DFT results

At the LDA level, CrNi3Tl2Se4 (P-4m2) (remark: doubtful: it includes the strain energy of another functional's geometry) shows a ΔHf of -0.1 eV/atom.
According to PBEsol, PbTe (P63/mmc) has a theoretical direct gap Eg,dir of 1.029 eV. In the lab, PbTe (rocksalt, Fm-3m) shows a smallest direct gap of 0.32 eV (300 K).